[r²SCAN] (10-14)-oriented Sc2BiSe surface [R-3m, #166], Sc-terminated, with BiSe beneath: half the trace of the surface stress tensor (tensile positive) = 1.8 N/m